| Formula | System | Method | Remark | ν_O-H (harmonic) [cm-1] | O-H bond length [Å] | Bader charge of H [e] |
|---|---|---|---|---|---|---|
| low-density amorphous InGaZnO4 (mass density 5.53 g/cm³) containing an H_i defect | defect charge -1, hydroxyl bridging Ga and Zn via its O, with bonds of 1.84 and 1.95 Å respectively, H to next O 2.29 Å | r²SCAN | a learned potential made the glass; this method's wavenumbers just missed their lab check | 3789 | 0.962 | 0.58 |
| H interstitial in amorphous In-Ga-Zn-O (In:Ga:Zn = 3:1:2) | q = -1, hydroxyl site: O coordinated by Zn (2.09 Å), In (2.21 Å), In (2.39 Å), next O 1.93 Å away from H | r²SCAN | a learned potential made the glass; this method's wavenumbers just missed their lab check | 3594 | 0.972 | 0.57 |
| hydrogen interstitial defect in a-Ga-Zn-O, Ga/Zn = 1/1 | in charge state +1, bonded as H–O(Ga)2 with O–Ga distances 1.83, 1.92 Å, next O 1.57 Å from H | r²SCAN | a learned potential made the glass; this method's wavenumbers just missed their lab check | 2736 | 1.013 | 0.64 |
| hydrogen interstitial defect in a-In-Ga-O, In/Ga = 1/2 | defect charge +1, hydroxyl bridging Ga and In via its O, with bonds of 1.89 and 2.22 Å respectively, H to next O 1.59 Å | r²SCAN | a learned potential made the glass; this method's wavenumbers just missed their lab check | 3076 | 0.995 | 0.62 |
| H interstitial in amorphous In-Ga-Zn-O (In:Ga:Zn = 5:1:6) | q = +1, hydroxyl site: O coordinated by Zn (2.01 Å), In (2.16 Å), In (2.29 Å), next O 1.58 Å away from H | r²SCAN | a learned potential made the glass; this method's wavenumbers just missed their lab check | 2784 | 1.013 | 0.63 |
| hydrogen interstitial defect in a-In-Ga-O, In/Ga = 1/5 | q = -1, hydroxyl site: O coordinated by Ga (1.97 Å), In (2.21 Å), In (2.63 Å), next O 1.61 Å away from H | r²SCAN | a learned potential made the glass; this method's wavenumbers just missed their lab check | 3146 | 0.992 | 0.61 |
| hydrogen interstitial defect in a-In-Zn-O, In/Zn = 1/3 | q = +1, hydroxyl site: O coordinated by Zn (2.06 Å), In (2.16 Å), In (2.30 Å), next O 1.56 Å away from H | r²SCAN | a learned potential made the glass; this method's wavenumbers just missed their lab check | 2653 | 1.019 | 0.62 |
| H interstitial in amorphous In-Ga-Zn-O (In:Ga:Zn = 1:1:2) | q = -1, hydroxyl site: O coordinated by Zn (1.98 Å), In (2.24 Å), In (2.39 Å), next O 2.41 Å away from H | r²SCAN | a learned potential made the glass; this method's wavenumbers just missed their lab check | 3699 | 0.968 | 0.55 |